DFT results

GeSiO4 [C2], (001) surface, 6.3 Å film by HSE06@PBE => EA 4.47 eV
GeBi2Te4 [R-3m], two-dimensional structure, 1 layer by DFT (PBEsol) => ionization potential 5.23 eV
ZrCl4 [P-1], I_Cl center (2-fold site), 1 in 24 by HSE06@PBE => calculated max. energy gap near EF 4.179 eV, calculated occupied-unoccupied gap 4.179 eV
In2GaSbAs2 [P3m1], (11-20) surface, 8.8 Å film by DFT-LDA => ionization potential 5.00 eV
RuO2 [P42/mnm], F_O center, 25% F by DFT (r2SCAN) => density of electronic states g(E) within roughly 0.4 eV on either side of the Fermi level 0.477 states/eV per atom
SnSi5GeC5 [Pm] by DFT (PBE) (remark: doubtful: it includes the strain energy of another functional's geometry) => mixing energy relative to SnSi5Ge6 and SnSi5C6 in the Pm structure 249.7 meV per atom
Si2CGe [R3m], As_C center, 1 in 7 by DFT (PBEsol) (remark: doubtful) => a-axis lattice constant 3.517 angstrom, lattice parameter c 17.72 angstrom, relative change in volume per atom 8.142 %
Cd8SeS3Te4 [P3m1] by Stillinger-Weber (force field) => bulk modulus 48 GPa
ordered Sn0.25Ge0.125Si0.625 [R3m], neutral Sn_Ge center, 32-atom cell, from the pure elements by DFT (PBEsol) => E_f 0.26 eV
ZnF2, (001)-oriented film, about 8 Å thick, with Hg for the outermost Zn by DFT-LDA => ionization potential 7.15 eV
ZrCo6Si2Ge4 [P-6m2] by RPBE (remark: doubtful: it includes the strain energy of another functional's geometry) => mixing energy relative to ZrCo6Ge6 and ZrCo6Si6 in the P6/mmm structure -1.649 meV per atom
ordered Sn0.5Ge0.5 [Pmma], (001) surface, 6.2 Å film, hydrogen-capped by DFT (PBE) => ionization potential 4.90 eV